transition-state theory on rev-vdW-DF2//r2SCAN+rVV10 run on amorphous HfO₂ surface with an OH density of 6.7 nm⁻², acetone adsorbed, 1.19 nm² cell, gas at 10 Pa (remark: not checked against measurements; one patch of a glass that a learned potential made) finished: log10 of the fractional coverage of physisorbed or chemisorbed intact molecules in equilibrium with the gas at 250 °C, not counting reactions = -5.2
transition-state theory on optB88-vdW//r2SCAN+rVV10 run on clean (0001) surface of ruthenium, tetrakis(dimethylamido)hafnium adsorbed on a full inhibitor layer of 1,3-diisopropylimidazol-2-ylidene (bound by IiPr → C9H15N2* + ½ H2; 1.9 per nm²), less one molecule per cell,, 1.57 nm² cell, gas at 10 Pa (remark: not checked against measurements; it binds more strongly between the inhibitors; rates may be too high at low temperature; with estimated vibrations) finished: log10 of the fractional coverage of physisorbed or chemisorbed intact molecules in equilibrium with the gas at 250 °C, not counting reactions = -3.4
transition-state theory on r2SCAN+rVV10 run on bare TiN(100) surface, Mo(CO)6 adsorbed on a full inhibitor layer of isopropanol (bound by iPrOH → C3H7O* + ½ H2; 5.0 per nm²), less one molecule per cell,, 1.78 nm² cell, gas at 10 Pa (remark: not checked against measurements; with estimated vibrations) finished: log10 of the fractional coverage of physisorbed or chemisorbed intact molecules in equilibrium with the gas at 250 °C, not counting reactions = -10.6
transition-state theory on rev-vdW-DF2//r2SCAN+rVV10 run on bare Cu(111), (benzene)(1,3-cyclohexadiene)ruthenium adsorbed on a full inhibitor layer of butanethiol (bound by BuSH → C4H9S* + ½ H2; 6.1 per nm²), less one molecule per cell,, 1.48 nm² cell, gas at 10 Pa (remark: not checked against measurements; with estimated vibrations) finished: log10 of the fractional coverage of physisorbed or chemisorbed intact molecules in equilibrium with the gas at 250 °C, not counting reactions = -10.0
transition-state theory on r2SCAN+rVV10 run on SiOCH model surface of methylated a-SiO₂ (2.8 Si-CH₃/nm², 1.4 OH/nm²), trihydrido(trimethylamine)aluminium adsorbed on a full inhibitor layer of (dimethylamino)trimethylsilane (bound by SiMe3(NMe2) + H* → SiC3H9* + C2H7N; 0.7 per nm²), 1.45 nm² cell, gas at 10 Pa (remark: not checked against measurements; one patch of a glass that a learned potential made; the slab may have a lower form; with estimated vibrations) finished: log10 of the fractional coverage of physisorbed or chemisorbed intact molecules in equilibrium with the gas at 250 °C, not counting reactions = -8.0
transition-state theory on r2SCAN+rVV10 run on clean (110) surface of tungsten, tetrakis(dimethylamido)hafnium adsorbed on a full inhibitor layer of phenol (bound by phenol → C6H5O* + ½ H2; 2.7 per nm²), less one molecule per cell,, 1.48 nm² cell, gas at 10 Pa (remark: not checked against measurements; its electronic state is in doubt; with estimated vibrations) finished: log10 of the fractional coverage of physisorbed or chemisorbed intact molecules in equilibrium with the gas at 250 °C, not counting reactions = -5.5